DFT results

1. amorphous In-Ga-Zn oxide (In:Ga:Zn = 2:1:1), O atom (bonded to 2 In and 2 Zn; 3.90 Å from the defect) at an O vacancy holding two H (charge +2; as one H on metal and a hydroxyl; the missing O was bonded to 2 In and 2 Zn; nearest metals Zn at 1.9 Å, In at 2.2 Å, In at 2.2 Å, Zn at 2.6 Å and Zn at 3.5 Å): LAK on r²SCAN geometries (remark: such values missed their lab check; a learned potential made the glass) oxygen-17 quadrupolar coupling C_Q 1.53 MHz
2. amorphous indium gallium zinc oxide with an atomic ratio of In:Ga:Zn = 4:2:3, O atom (bonded to 1 In and 2 Ga; 3.81 Å from the defect) at an O vacancy holding one H (charge -1; as H on metal; the missing O was bonded to 3 In; nearest metals In at 1.7 Å, In at 2.1 Å, In at 2.3 Å, Ga at 3.0 Å and Zn at 3.1 Å): HSE06 on r²SCAN geometries (remark: such values missed their lab check; a learned potential made the glass; it may ionize in a larger cell; metals trap two of the electrons, and in HSE06 such forms are almost never as stable as charge +1) oxygen-17 quadrupolar coupling C_Q 5.32 MHz
3. amorphous indium-zinc oxide (1:5 In:Zn), O atom (bonded to 1 In and 2 Zn at 1.88 to 2.09 Å), sample 1, generated by quenching, no defect introduced: LAK on r²SCAN geometries (remark: such values missed their lab check; a learned potential made the glass) oxygen-17 quadrupolar coupling C_Q 3.39 MHz
4. amorphous indium gallium zinc oxide with an atomic ratio of In:Ga:Zn = 1:1:2, O atom (bonded to 2 In and 2 Zn; to 1 In and 2 Zn without the defect; 3.06 Å from the defect) at an O vacancy holding one H (charge +1; as H on metal; the missing O was bonded to 2 In and 2 Zn; nearest metals In at 1.9 Å, Zn at 2.5 Å, In at 2.6 Å, Zn at 3.0 Å and Zn at 3.4 Å): HSE06 on r²SCAN geometries (remark: such values missed their lab check; a learned potential made the glass) oxygen-17 quadrupolar coupling C_Q 5.09 MHz
5. amorphous indium gallium zinc oxide with an atomic ratio of In:Ga:Zn = 1:4:1, O atom (bonded to 1 In, 2 Ga and 1 Zn at 1.86 to 2.33 Å), sample 1, generated by quenching, no defect introduced: r²SCAN with semicore states (remark: such values missed their lab check; a learned potential made the glass) oxygen-17 quadrupolar coupling C_Q -3.40 MHz
6. glassy InGaZnO$_{4}$, O atom (bonded to 1 In and 2 Zn; 1.57 Å from the defect) at interstitial H (charge +1; as a hydroxyl; nearest metals Zn at 2.3 Å, Zn at 2.3 Å, Zn at 2.6 Å, Zn at 2.6 Å and In at 2.8 Å): HSE06 on r²SCAN geometries (remark: such values missed their lab check; a learned potential made the glass) oxygen-17 quadrupolar coupling C_Q 4.54 MHz
7. amorphous Ga2O3, O atom (bonded to 3 Ga at 1.84 to 2.03 Å) (the higher in coupling of 2 such), defect-free, quenched sample 1: HSE06 on r²SCAN geometries (remark: such values missed their lab check; a learned potential made the glass) oxygen-17 quadrupolar coupling C_Q 6.73 MHz
8. glassy In$_{2}$O$_{3}$, O atom (bonded to 3 In; 3.92 Å from the defect) at interstitial H (charge -1; as H on metal; nearest metals In at 1.9 Å, In at 1.9 Å, In at 2.6 Å, In at 2.6 Å and In at 3.8 Å): r²SCAN (remark: such values missed their lab check; a learned potential made the glass; usually not the lowest form at this charge) oxygen-17 quadrupolar coupling C_Q 5.32 MHz, EFG asymmetry parameter η 0.31
9. amorphous indium gallium zinc oxide with an atomic ratio of In:Ga:Zn = 5:1:3, O atom (bonded to 1 In and 2 Ga; 3.05 Å from the defect) at an O vacancy (charge 0; the missing O was bonded to 2 In, 1 Ga and 1 Zn; nearest metals In at 1.6 Å, In at 2.0 Å, Zn at 2.5 Å, Ga at 2.8 Å and Zn at 3.6 Å): r²SCAN (remark: such values missed their lab check; a learned potential made the glass) oxygen-17 quadrupolar coupling C_Q 5.30 MHz, EFG asymmetry parameter η 0.22
10. amorphous In-Zn oxide (In:Zn = 1:1), O atom (bonded to 3 In and 1 Zn; 3.03 Å from the defect) at an O vacancy holding one H (charge -1; as H on metal; the missing O was bonded to 3 In and 1 Zn; nearest metals In at 1.7 Å, In at 2.3 Å, In at 2.5 Å, In at 2.5 Å and Zn at 3.5 Å): LAK on r²SCAN geometries (remark: such values missed their lab check; a learned potential made the glass; it may ionize in a larger cell; metals trap two of the electrons, and in HSE06 such forms are almost never as stable as charge +1) oxygen-17 quadrupolar coupling C_Q 3.87 MHz
11. amorphous indium-gallium oxide (2:1 In:Ga), O atom (bonded to 3 In and 1 Ga; to 2 In and 1 Ga without the defect; 2.81 Å from the defect) at an O vacancy holding two H (charge +2; as one H on metal and a hydroxyl; the missing O was bonded to 3 In and 1 Ga; nearest metals In at 2.1 Å, Ga at 2.1 Å, In at 2.4 Å, In at 2.6 Å and In at 3.3 Å): LAK on r²SCAN geometries (remark: such values missed their lab check; a learned potential made the glass) oxygen-17 quadrupolar coupling C_Q 4.07 MHz
12. amorphous indium gallium zinc oxide with an atomic ratio of In:Ga:Zn = 3:1:2, O atom (bonded to 3 Ga; 2.81 Å from the defect) at an O vacancy (charge 0; the missing O was bonded to 2 In and 1 Ga; nearest metals Ga at 1.5 Å, In at 1.8 Å, In at 2.5 Å, Ga at 3.4 Å and Zn at 3.5 Å): LAK on r²SCAN geometries (remark: such values missed their lab check; a learned potential made the glass) oxygen-17 quadrupolar coupling C_Q 5.85 MHz